formula	space group	method	reflectance (450 nm) [%]	reflectance (550 nm) [%]	reflectance (633 nm) [%]	reflectance (650 nm) [%]
IrDyGe2	Immm, orthorhombic	r²SCAN	44	43	42	41
Pb7Tl2	P-31m, trigonal	r²SCAN	72	71	69	69
ZrCu4Al8	I4/mmm	r²SCAN	59	62	61	61
Sc2IrPt	P4/mmm	r²SCAN	27	51	62	64
westerveldite (iron monoarsenide)	-	r²SCAN	52	54	55	54
Cu7Ag	P4/mmm	r²SCAN	60	68	74	76
In2RhMgBa	P4/mmm, tetragonal	r²SCAN	54	48	46	45
Zn2AgSc3	P4/mmm, tetragonal	r²SCAN	45	45	49	49
ZnZrGe2	P4/nmm, tetragonal	r²SCAN	51	53	56	57
GaZn2Au6	C2/m, monoclinic	r²SCAN	67	75	78	79
Ir2RuSc4	R-3m, rhombohedral	r²SCAN	40	44	48	51
Ga5Pd3Ca2	Ibam, orthorhombic	r²SCAN	50	60	67	67
Cu2Mg3Y	P6_3/mmc, hexagonal	r²SCAN	66	54	67	69
Mo3WV2	Cmmm, orthorhombic	r²SCAN	57	58	59	60
RuRhSe4	P2_1/c, monoclinic	r²SCAN	49	47	46	45
Zn3AuHf	Pnma, orthorhombic	r²SCAN	58	59	59	59
Zn8Cu3Sc3	Immm, orthorhombic	r²SCAN	48	57	66	67
AlGa2Pd4Sc	R-3m, rhombohedral	r²SCAN	44	48	46	47
AuBiAgSe3	P2_1/m, monoclinic	r2SCAN+rVV10	50	43	37	36
Mo5W7	C2/m, monoclinic	r²SCAN	54	57	57	57
GaAu3Cu12	P4/mmm, tetragonal	r²SCAN	55	66	75	78
Ga4Ru2NiLa	R-3m, rhombohedral	r²SCAN	51	51	50	51
In3Ir2HfY2	Amm2, orthorhombic	r²SCAN	50	56	57	57
SnTiSc2N	P4/mmm, tetragonal	r²SCAN	39	43	45	47
CoMgLa2Sr	P4/mmm, tetragonal	r²SCAN	53	53	56	57
PdRh5Zr6	Immm, orthorhombic	r²SCAN	33	39	55	58
Al2Ag4La	I4/mmm, tetragonal	r²SCAN	54	59	57	57
Y8P3NS4	R-3m	r²SCAN	22	9	14	22
TiMoAs	P-62m	r²SCAN	57	57	60	61
AlV2Ti	F-43m, cubic	r²SCAN	49	48	52	54
Ru2CeP2	I4/mmm, tetragonal	r²SCAN	48	53	53	53
Sc6Ge2SbTe3	C2/m, monoclinic	r²SCAN	39	39	43	45